Simulation summary

| crystal | symmetry | theory | volume [Å3/atom] |
|---|---|---|---|
| RhSn12Ge3O31Cl | Fmm2 | HSE06 hybrid DFT | 11.7 |